PBEsol + Landauer transport run on tungsten in the core of the Σ = 19 (116)[1-10] symmetric tilt CSL boundary in bcc molybdenum, substitutional at Mo site, 1.63 solute atoms/nm² (remark: the same calculation in r2SCAN missed its lab check on pure metals' clean boundaries; the solute hardly binds there; the solute's site lies off the boundary plane; may not be converged) finished: change in specific resistance relative to the clean grain boundary = 0.016 fΩ m², resistance-area product = 0.836 fΩ m², mean probability of electron backscattering at the interface = 51.5 %, Landauer conductance per unit area = 0.6165 ×10¹⁵ S/m²
PBEsol + Landauer transport run on P-decorated (10-12)[1-210] symmetric tilt grain boundary in hcp Ru, substitutional at Ru site, 5.84 solute atoms/nm² (remark: the same calculation in r2SCAN missed its lab check on pure metals' clean boundaries; may not be converged) finished: change in specific resistance relative to the clean grain boundary = -0.080 fΩ m², resistance-area product = 0.465 fΩ m², mean probability of electron backscattering at the interface = 44.6 %, Landauer conductance per unit area = 0.9601 ×10¹⁵ S/m²
LDA + Landauer transport run on Co at the Σ11 (113)[1-10] symmetric tilt grain boundary in fcc Ir, substituting for Ir, 8.16 solute atoms per nm² (remark: the same calculation in r2SCAN missed its lab check on pure metals' clean boundaries; what a magnetic solute adds depends strongly on the functional; may not be converged) finished: change in specific resistance relative to the clean grain boundary = 0.109 fΩ m², resistance-area product = 0.385 fΩ m², mean probability of electron backscattering at the interface = 44.2 %, Landauer conductance per unit area = 1.147 ×10¹⁵ S/m²
r²SCAN + Landauer transport run on interstitial carbon impurity in an asymmetric Σ75 coincidence boundary of fcc copper, (3 -4 0)/(2 -11 10), 52.2°, rank 3 among 70 sites, lowest MLIP energy first, solute density 1.04 nm⁻² (remark: this method missed its lab check on pure metals' clean boundaries; may depend on the cell's size; may not be converged) finished: change in specific resistance relative to the clean grain boundary = 0.079 fΩ m², resistance-area product = 0.275 fΩ m², mean probability of electron backscattering at the interface = 24.3 %, Landauer conductance per unit area = 0.8843 ×10¹⁵ S/m²
PBEsol + Landauer transport run on C in the Σ = 5 (310) symmetric tilt boundary of fcc Rh, tilt axis [001], interstitial impurity, 1.09 impurity atoms per nm² (remark: the same calculation in r2SCAN missed its lab check on pure metals' clean boundaries; may not be converged) finished: change in specific resistance relative to the clean grain boundary = -0.002 fΩ m², resistance-area product = 0.542 fΩ m², mean probability of electron backscattering at the interface = 56.0 %, Landauer conductance per unit area = 1.034 ×10¹⁵ S/m²
LDA + Landauer transport run on Σ3 (111)[1-10] symmetric tilt grain boundary of CsCl-structured RuAl with substitutional Co on Ru sites, 6.49 at/nm² of solute (remark: the same calculation in r2SCAN missed its lab check on pure metals' clean boundaries; the functionals differ widely on the added resistance; what a magnetic solute adds depends strongly on the functional; the functionals differ on the solute's moment; may not be converged; its magnetic state is unsure) finished: change in specific resistance relative to the clean grain boundary = -0.54 fΩ m², resistance-area product = 0.950 fΩ m², mean probability of electron backscattering at the interface = 56.8 %, Landauer conductance per unit area = 0.5980 ×10¹⁵ S/m²